Calculated properties

ScMn2Al5 (space group I4/mmm) by PBEsol+DMFT -> largest long-lived d-shell local moment in the paramagnetic state 2.621 Bohr magnetons, instantaneous d-shell moment (maximum over sites) 3.012 Bohr magnetons
PdNiF6 (space group R-3), (11-20) surface, 7.4 Å film by PBEsol+DMFT -> largest long-lived d-shell local moment in the paramagnetic state 1.922 Bohr magnetons, instantaneous d-shell moment (maximum over sites) 1.944 Bohr magnetons
B20 CoSi (space group P213), Mo substituting for Co, 1 in 16 by PBEsol+DMFT -> largest long-lived d-shell local moment in the paramagnetic state 0.140 Bohr magnetons, instantaneous d-shell moment (maximum over sites) 1.656 Bohr magnetons
Mn₂WTa₃, thin (101)-oriented layer, roughly 12 Å in thickness, a {310} face of the cubic parent, outermost manganese substituted with chromium by PBEsol+DMFT -> largest long-lived d-shell local moment in the paramagnetic state 3.241 Bohr magnetons, instantaneous d-shell moment (maximum over sites) 3.579 Bohr magnetons